First-principles data

Ta₂Zr₂SiGe (Imma, No. 74), +2% equibiaxial strain in (001)
functional: HSE06
lowest optical phonon at the zone centre (negative if imaginary): 65.72 cm⁻¹

SnCdAg₂S₂Se₂ (Fmm2, No. 42)
functional: PET-OMat-S (machine-learned potential)
lowest optical phonon at the zone centre (negative if imaginary): 35.18 cm⁻¹